DFT results

Compound, Symmetry, Case, Functional, Remark, Result
Ti5Si3, P63/mcm, "dissolved Na, rich limits set by the pure elements or spontaneous vacancies, ignoring other compounds", optB86b-vdW on r2SCAN geometries, the same calculation in r2SCAN missed its lab check, "equilibrium activation energy of diffusion by Ti vacancies, from its most stable site (Ti-rich) 5.36 eV; equilibrium activation energy of diffusion by Ti vacancies, from its most stable site (Si-rich) 4.12 eV"
Ti2N, P42/mnm, "dissolved Co, rich limits set by the pure elements or spontaneous vacancies, ignoring other compounds", r²SCAN, this method missed its lab check, "equilibrium activation energy of diffusion by Ti vacancies, from its most stable site (Ti-rich) 6.44 eV; equilibrium activation energy of diffusion by Ti vacancies, from its most stable site (N-rich) 3.53 eV"
titanium silicide TiSi2, Fddd, "dissolved Rh, Δμi ≤ 0 and vacancy E_f ≥ 0 as the only bounds on the rich limits, no limits from other compounds", r²SCAN, this method missed its lab check; this route is in doubt, "equilibrium activation energy of diffusion by Ti vacancies, from its most stable site (Ti-rich) 8.26 eV; equilibrium activation energy of diffusion by Si vacancies, from its most stable site (Ti-rich) 1.83 eV; equilibrium activation energy of diffusion by Ti vacancies, from its most stable site (Si-rich) 6.13 eV; equilibrium activation energy of diffusion by Si vacancies, from its most stable site (Si-rich) 4.46 eV"